{"formula": "fluorinated m-ZrO2(-111), F areal density 18.0 × 10¹⁴ cm⁻²", "case": "reaction Zr* + 4 F* + 2 CF3COOH(g) → Zr vacancy + ZrF2(CF3COO)2(g) + 2 HF(g) at a top Zr atom (originally bonded to 6 F; already out on the surface, 6.4 Å from its lattice site), reconstructed surface, 1.33 nm² cell", "xc": "rev-vdW-DF2//r2SCAN+rVV10", "remark": "r2SCAN+rVV10 missed its lab check on which materials etch; the surface has many rebuilt forms, and lower ones may exist; the surface is metastable, as it has a lower form", "ΔE_overall per atom removed [eV]": 2.58}
{"formula": "HfF4(100) + 1 HfF4 unit", "case": "reaction Hf* + 4 F* + 2 Ga(NMe2)3(g) → HfF2(NMe2)2(g) + 2 GaF(NMe2)2(g) at the added Hf atom (originally bonded to 6 F), simulation cell with a 1.52 nm² cross-section parallel to the surface", "xc": "HSE06-D3(BJ)//r2SCAN+rVV10", "remark": "r2SCAN+rVV10 missed its lab check on which materials etch", "ΔE_overall per atom removed [eV]": 2.46}
{"formula": "hexacoordinate site on the (01-12) face of GaF3", "case": "reaction Ga* + 3 F* + 3 CH3OH(g) → Ga vacancy + Ga(OCH3)3(g) + 3 HF(g) at a top Ga atom (originally bonded to 6 F), simulation cell with a 2.01 nm² cross-section parallel to the surface", "xc": "RPBE//r2SCAN+rVV10", "remark": "r2SCAN+rVV10 missed its lab check on which materials etch", "ΔE_overall per atom removed [eV]": 3.04}
{"formula": "non-crystalline ZrF4", "case": "reaction Zr* + 4 F* + 2 HI(g) → Zr vacancy + ZrF2I2(g) + 2 HF(g) at a top Zr atom (originally bonded to 6 F), simulation cell with a 1.39 nm² cross-section parallel to the surface", "xc": "rev-vdW-DF2//r2SCAN+rVV10", "remark": "r2SCAN+rVV10 missed its lab check on which materials etch; one site of one small amorphous model", "ΔE_overall per atom removed [eV]": 3.11}